DFT results

Crystal, Space group, Case, Theory, Mean distance from S to 3 Ga neighbours (for the defect's S) [Å], Net spin moment [μB]
wurtzite GaN, P63mc, "Ca-S pair (Ca_Ga–S_N), q = 0, C3v", r²SCAN, 2.223, 0